Simulation summary

compound  symmetry  method  cell volume per atom [Å³ per atom]
Mg7Ta16VO48  Fmmm, no. 69  HSE06  11.4
Sr2Ag3In  Cm, no. 8  PBEsol  25.5